Calculated properties

NiSiY (Pnma)
functional: r2SCAN
imaginary dielectric function ε2 (interband only) at 0.5 eV: 38
imaginary dielectric function ε2 (interband only) at 0.75 eV: 18
imaginary dielectric function ε2 (interband only) at 1 eV: 15
imaginary dielectric function ε2 (interband only) at 1.25 eV: 20
imaginary dielectric function ε2 (interband only) at 1.5 eV: 17
imaginary dielectric function ε2 (interband only) at 2 eV: 16